## first transition state for Hf–O bond cleavage in Hf(OH)$_3$-OHf(OH)$_3$ (HfO$_2$ cluster model) by H$_3$PO$_4$ in water, no further explicit waters, etchant at 1 mol/L, a path on which the metal first binds the new group; at this point: Hf-O forms
B3LYP-D4/C-PCM results
Hf-O distance (bond to the leaving group): 1.980 Å
magnitude of the imaginary frequency: 58 cm-1
Hf-O distance (forming bond): 3.114 Å
angle between the forming bond and the bond to the leaving group: 80 degrees

## the first transition state in the aqueous cleavage of the Hf-O bond of Hf(OH)3-OHf(OH)3 (a cluster model of HfO2) by HF, 1 further explicit water, etchant at 1 mol/L, a path on which the metal first binds the new group; at this point: Hf-F forms and H transfer
B3LYP-D4/C-PCM results
Hf-O distance (bond to the leaving group): 1.971 Å
magnitude of the imaginary frequency: 58 cm-1
Hf-F distance (forming bond): 3.139 Å
angle between the forming bond and the bond to the leaving group: 80 degrees

## the transition state of the gas-phase reaction Hf(CH3O)(MeCp)2(CH3) + SiH(NH2)3 → HfH(MeCp)2(CH3) + Si(NH2)3(OCH3), singlet path; second reactant: a molecular model of a hydride on nitride; surface modeled: silicon nitride
ωB97X-D3(BJ) results
Hf-O distance (breaking bond): 2.04 Å
Hf-O Mayer bond order (breaking bond): 0.68
Si-H distance (breaking bond): 1.49 Å
Si-H Mayer bond order (breaking bond): 0.81
Hf-H distance (forming bond): 2.36 Å
Hf-H Mayer bond order (forming bond): 0.15